Computed values

Calculations on CuPt-type GaAs0.5Sb0.5 with DFT (LDA) (remark: doubtful) yield a density of 5.588 g/cm³.

With DFT (PBE), we obtain for MnFeB8 (space group P2/m, No. 10) (uniaxially strained by -2% along [001]) a density of states within about 0.2 eV of the Fermi level of 0.167 states/eV per atom, a spin polarisation near the Fermi level of -14.90 %, a largest spin moment on one atom of 0.476 μB, an energy relative to the unstrained cell of 7.660 meV/atom and a uniaxial stress, positive in tension of -17.38 GPa.

Calculations on ordered Sn0.25Si0.75 (space group Fmm2, No. 42) with DFT (PBEsol) yield a volume of 24.5 Å³/atom.

Calculations on CuGaSn2O6 (space group R3, No. 146) with DFT (PBE) yield a formation energy of -1.36 eV/atom.